Calculated properties

| formula | space group | system | theory | remark | result |
|---|---|---|---|---|---|
| H_i near the amorphous-SiO2/β-Ga2O3(010) heterointerface | - | 1.6 Å into the amorphous SiO2 from interface 2, bonded to 1 O at charge +1, bonded to 1 Ga at charge -1 | TASK | one site in one model; includes a wider rearrangement of the stack; its depth differs with its charge; the same calculation in HSE06 missed its lab check | (+1/-1) charge transition level above the VBM of β-Ga2O3 2.70 eV |
| SiO2 on the {0001} faces of 4H-SiC | - | added N atom (bonded to 3 C at 1.57 to 1.58 Å; 1.1 Å into the 4H-SiC from the interface at the Si face (0001) of 4H-SiC) at a Si dangling bond (backed by three C) with N in place of the Si (charge 0; 1.1 Å into the 4H-SiC from the interface at the Si face (0001) of 4H-SiC) in a stack | HSE06 ΔSCF | atoms' shifts narrowly missed their lab check; one small model of the interface | N 1s CEBE (zero at EV of 4H-SiC, scale calibrated to one measured line) 397.57 eV |
| amorphous In-Ga oxide (In:Ga = 2:1) | - | O atom (bonded to 3 In and 1 Ga at 1.91 to 2.52 Å), defect-free, quenched sample 4 | LAK on r2SCAN geometries | such values missed their lab check; a learned potential made the glass; the sign means little, as η is near 1 | ¹⁷O NMR quadrupolar coupling parameter C_Q -2.91 MHz |
| a-InGaO (In:Ga = 1:5) | - | Ga atom (bonded to 4 O; 3.29 Å from the defect) at an O vacancy holding one H (charge +1; as H on metal; the missing O was bonded to 1 In and 2 Ga; nearest metals Ga at 1.6 Å, Ga at 2.0 Å, In at 2.5 Å, Ga at 3.3 Å and Ga at 3.6 Å) | r2SCAN | not checked against measurements; a learned potential made the glass; without the cell's charged background, about 0.2 eV higher per unit of positive charge; with the core hole its sign may differ | Ga 1s BE shift (initial state only) vs. mean Ga BE of the defect-free film -0.59 eV; initial-state gallium 1s core-electron binding energy minus that of the same atom without the defect 0.13 eV |
| thermal ALD of NiSi on Ni/Si-terminated NiSi(010) (axes b < a < c) from Ni(CH2CHCH2)Cp, then SiH4 | - | doses: 10 Pa for 2 s then 100 Pa for 10 s, with 5 s purges | a mean-field microkinetic model on rev-vdW-DF2 (worse than guessing on published processes) | this model missed its lab check; growth from the precursor alone may be false; the precursor already loosens a ligand as it lands; the model has no sink for the precursor's carbon, so any that stays limits growth; saturation is unsure, as dense layers rebuild the surface; no growth of NiSi, with solid SiC favoured; that may be false, as this functional puts deposition too far uphill; a gap in growth may be false, as a full layer can jam in the model | net Ni gain per ALD cycle at a substrate temperature of 400 °C 0.00 atoms/nm²; net Si gain per ALD cycle at a substrate temperature of 400 °C 0.00 atoms/nm² |
| zinc-blende gallium phosphide | No. 216 | Mg substitutional on Ga paired with an O substitutional on P (Mg_{Ga}–O_{P}), charge -2, Cs symmetry, local vibrational mode: the 2nd highest of 4, shared by the defect's O and Mg | r2SCAN | - | mode kinetic energy fraction on the defect O 0.72; mode kinetic energy fraction on the defect Mg 0.23; angle of the mode eigenvector to a ⟨100⟩ axis at the defect's oxygen atom 25 degrees |
| reaction Al(dmap)(CH3)2* → Al(dmap)(CH3)* + CH3* on Al-terminated NiAl(100) | - | dmap: 1-dimethylamino-2-propoxide | RPBE//rev-vdW-DF2 | this method puts whole depositions too far uphill | ΔE of reaction with adsorbates at infinite separation -0.78 eV |
| bare, unpassivated (-111) surface of the monoclinic polymorph of ZrO2 | - | O atom (bonded to H and O; donating an H bond to O) of intact adsorbed H2O2, coverage 0.75 per nm² | r2SCAN ΔSCF on r2SCAN+rVV10 geometries | its lab check passed, but had no case like this; at best metastable, as a reacted form is lower | initial-state term of ΔEB(O 1s) relative to the substrate line 1.64 eV |
| galena (lead(II) sulfide) | No. 225 | interstitial Ru (Ru_{i}) | r2SCAN+rVV10 | the spin is unsure; a lower state may be missing | number of unpaired spins in charge state +3 1; on-site magnetic moment of Ru in the +3 charge state, integrated over the PAW sphere 0.65 μ_B |
| the reaction CH3CH2CH2CH3* → CH3CH2CH2CH2* + H* on Al/Cu-terminated η2-CuAl(001) (axes b < c < a) | - | - | rev-vdW-DF2 | not checked against measurements | ΔE of reaction with adsorbates at infinite separation -0.02 eV |
| silicon carbide (SiC) | No. 186 | interstitial H at the stacking fault (4,1) on (0001), 4H polytype, Zhdanov numbers counted towards the Si face, charge +1 | HSE06 on r2SCAN geometries (VASP) | not checked against measurements; uncertain by about 0.005 eV from the potential step across the fault | ΔE_seg, lowest-energy site close to the fault middle, measured from the energetically favoured side of the polar fault, negative when bound 0.004 eV |
| clean CoSi2(111) with the surface stacking sequence Si/Co/Si | - | I atom (bonded to Si, and to Si and Co of the surface; one of 2 alike) of intact adsorbed SiI4, coverage 0.91 per nm² | PBEsol ΔSCF on r2SCAN+rVV10 geometries | not checked against measurements; at best metastable, as a reacted form is lower | BE(I 3d5/2) + Φ(adsorbate-free surface) − BE(I 3d5/2, I bonded to Si in SiI4 gas) -1.50 eV |
| a-GaZnO (Ga:Zn = 1:2) | - | Ga atom (bonded to 4 O; 3.57 Å from the defect) at an O vacancy with one H 4.0 Å away (charge -1; as H on metal; the missing O was bonded to 1 Ga and 2 Zn; the metals nearest to the vacant site are Zn at 1.4 Å, Zn at 1.7 Å, Ga at 2.1 Å, Ga at 3.1 Å and Zn at 3.2 Å) | r2SCAN | not checked against measurements; a learned potential made the glass; metals trap two of the electrons, and in HSE06 such forms are almost never as stable as charge +1; without the cell's charged background, about 0.2 eV higher per unit of positive charge; with the core hole its sign may differ | Ga 1s BE shift (initial state only) vs. mean Ga BE of the defect-free film 0.03 eV; initial-state gallium 1s core-electron binding energy minus that of the same atom without the defect 0.04 eV |
| rhombohedral bismuth(III) selenide | - | interstitial Ti (Ti_{i}), in the growth that favours it most, with chemical potentials relative to the elements of -2.47 eV for Ti | r2SCAN+rVV10 with HSE06 band edges | a lower state may be missing; not checked against measurements | charge-state +4 formation energy (EF at the VB maximum) -0.81 eV; charge-state +3 formation energy (EF at the VB maximum) -0.51 eV; charge-state +2 formation energy (EF at the VB maximum) 0.20 eV; formation energy with the Fermi level at midgap 0.70 eV |
| (101) surface of α-cristobalite SiO2 with 4.9 Q³ silanols/nm² | - | gain peak (mostly the O-H stretch of OH bonded to Si) in the infrared difference spectrum (after less before, reacting groups only, field normal to the surface, 20 cm-1 line width) of the step O-SiMe3* + SiCl4 → O-SiCl3* + SiMe3Cl (earlier: SiMe3(NMe2) binds at O-H and loses NMe2 as HNMe2), 1.6 nm² cell | r2SCAN+rVV10 | not checked against measurements; the product may have lower forms | gain in integrated IR intensity per cell, taken as that of one line of matching height 42 km/mol |
| 2-atom Nb cluster on the Ta(110) surface | - | lowest form found, unreacted with the surface | PBEsol | the same calculation in r2SCAN+rVV10 missed its lab check; the program warned about an electronic state | Eb = (E_slab + n E_atom − E_cluster/slab)/n 6.90 eV |
| threefold-coordinated Si with back bonds to one Ge, one O and one Si near the interface of HfO2/SiO2 on Si-strained Si0.5Ge0.5(001) | - | 0.4 Å into the Si0.5Ge0.5 from interface 4, the lower (001) face of Si0.5Ge0.5 against SiO2, total charge 0, reaction: Si-H + H′2 → Si-H′ + HH′ | HISS | one path at one site in one model; the products have a lower arrangement; the same calculation in HSE06 missed its lab check | reverse barrier 1.84 eV; energy of the final state relative to the initial state 0.63 eV |
| the reaction AlH2F* → AlHF* + H* on Al/Ru-terminated RuAl(110) | - | - | harmonic transition-state theory on r2SCAN+rVV10//rev-vdW-DF2 | the same calculation in rev-vdW-DF2 missed its lab check on barriers; the slab's lower magnetic state isn't used | log10(k1/s⁻¹), forward step, T = 200 °C 12.5; log10(k1/s⁻¹), forward step, T = 300 °C 12.6; log10(k1/s⁻¹), forward step, T = 400 °C 12.7; log10 of the reaction probability per gas-surface collision at 300 °C 0.0 |
| zircon-type hafnium silicate | - | Sb substitutional on Hf (Sb_{Hf}), net spin 1 μB at charge -4 and 0 μB at charge -5 | HSE06 | one charge is never the lowest (negative U); it has rearranged away from the named sites; an unsure charge correction; such values missed their lab check | Franck–Condon shift dFC in charge state -4, from the geometry of charge state -5 1.28 eV; S (q = -4, from the q = -5 geometry) 36; effective harmonic phonon energy of the q = -4 potential energy curve in the -4/-5 configuration coordinate diagram 30 meV; Franck–Condon shift dFC in charge state -5, from the geometry of charge state -4 1.23 eV; S (q = -5, from the q = -4 geometry) 35; effective harmonic phonon energy of the q = -5 potential energy curve in the -4/-5 configuration coordinate diagram 29 meV |
| bare zinc-blende ZnS(110) | - | recoil ejection of S from the surface, kick along the outward normal to the S atom, which has 4 S-Zn bonds to the surface and lies 2.05 Å below the highest atom, 1.22 nm² cell at 0 K | r2SCAN molecular dynamics | not checked against measurements; it probably has to squeeze past another atom | threshold recoil energy 9.94 eV; threshold recoil energy / frozen-atom removal energy 1.35 |
| zinc-blende cadmium telluride | No. 216 | F substitutional on Te (F_{Te}) | HSE06 | spin-orbit coupling matters here, and is left out; this method missed its lab check | (+/−) charge transition level above the VBM 1.37 eV; (+/−) charge transition level below the CBM 0.20 eV |
| w-Al0.67Sc0.33N(0001) capacitor (W(110) electrodes, shorted, V = 0) | - | 8 cation planes thick, ordered alloy with zigzag chains of the rarer cation, bcc W strained to fit the film, abrupt single-domain model, with 1/3 N removed for each outermost cation at its top interface, at the bottom electrode | RPBE on r2SCAN+rVV10 geometries | the same calculation in r2SCAN+rVV10 missed its lab check; includes any change in the interface's bonding | Φn(P away from electrode) − Φn(P toward electrode) -0.47 eV |
| bare (111)B face of GaAs reconstructed with 2×2 periodicity | - | reaction Sb(CH3)3(g) → Sb(CH3)2* + CH3* (dissociative adsorption) at two atoms of one trimer (bare As and bare As), 1.66 nm² cell | HSE06-D3(BJ)//r2SCAN+rVV10 | r2SCAN+rVV10 missed its lab check on barriers; a lower path may exist; other bonds change too | reverse barrier 1.72 eV |
| elementary step cyclo[CH(SiH)CHCHCHCH]* → cyclo[CH(Si)CHCHCHCH]* + H* on C54-type TiSi2(131) with mixed Si/Ti termination (lattice setting a < b < c) | - | - | RPBE//rev-vdW-DF2 | - | Ea from the adsorbed reactant 0.30 eV |